Calculated properties

- Zn₂Hg₂SeS₂Te (space group Pm, monoclinic): PET-OMat-S (machine-learned potential) maximum zone-centre vibrational frequency of the computational cell 267.5 cm^-1
- HgZn₂TeSe₂ (space group Imm2, orthorhombic): DFT-r2SCAN maximum zone-centre vibrational frequency of the computational cell 201.9 cm^-1
- Ba₄In₃Ga₃Si₂ (space group Imm2, orthorhombic): PET-OMat-S (machine-learned potential) maximum zone-centre vibrational frequency of the computational cell 281.0 cm^-1
- SbOF (space group P2₁, monoclinic): SevenNet-l3i5+D3(BJ) (machine-learned potential) maximum zone-centre vibrational frequency of the computational cell 666.9 cm^-1
- Zn₂STe (space group I4̄2d, tetragonal): DFT-r2SCAN maximum zone-centre vibrational frequency of the computational cell 296.7 cm^-1
- Rb₂Zn₂OSeS (space group Cm, monoclinic): DFT-HSE06 maximum zone-centre vibrational frequency of the computational cell 650.2 cm^-1, enthalpy of mixing ΔH_mix from the C2/m end members Rb₂Zn₂OS₂ and Rb₂Zn₂OSe₂ 4.199 meV/atom
- AlS (space group C2/m, monoclinic): r2SCAN+D3(BJ) maximum zone-centre vibrational frequency of the computational cell 505.5 cm^-1
- NaLi2AgHfS4 (space group P-42m): DFT-r2SCAN maximum zone-centre vibrational frequency of the computational cell 436.6 cm^-1, enthalpy of mixing ΔH_mix from the P4̄3m end members NaAg₃HfS₄ and NaLi₃HfS₄ -6.589 meV/atom
- MgCdCuInSe₄ (space group Cm, monoclinic): SG4 maximum zone-centre vibrational frequency of the computational cell 304.5 cm^-1, enthalpy of mixing ΔH_mix from the Cm end members Mg₂CuInSe₄ and Cd₂CuInSe₄ 0.170 meV/atom
- AgAuZnGeSe4 (space group I-4): DFT-r2SCAN maximum zone-centre vibrational frequency of the computational cell 253.9 cm^-1
- CdInPSe (space group R3m): DFT-HSE06 maximum zone-centre vibrational frequency of the computational cell 338.9 cm^-1
- MnFeNi₄ (space group Pmmm, orthorhombic): MACE-MPA-0 (machine-learned potential) maximum zone-centre vibrational frequency of the computational cell 265.0 cm^-1
- Ta₄Nb₄Ni₃Pd (space group I4mm, tetragonal): DFT-r2SCAN (remark: doubtful: the k-mesh, or the interpolation on it, may be too coarse) maximum zone-centre vibrational frequency of the computational cell 245.2 cm^-1
- YBiO₂Se (space group Cmcm, orthorhombic): DFT-HSE06 maximum zone-centre vibrational frequency of the computational cell 564.8 cm^-1, enthalpy of mixing ΔH_mix from the I4/mmm end members Bi₂O₂Se and Y₂O₂Se 7.301 meV/atom
- SnGeO₄ (space group P2₁/c, monoclinic): DFT (LDA) maximum zone-centre vibrational frequency of the computational cell 712.9 cm^-1, enthalpy of mixing ΔH_mix from the Pa3̄ end members SnO₂ and GeO₂ 0.212 meV/atom
- Ni4Ag (space group Immm): SevenNet-l3i5 (machine-learned potential) (remark: doubtful: it relaxed to a cell whose proportions differ from the given one's by over 8%) maximum zone-centre vibrational frequency of the computational cell 273.4 cm^-1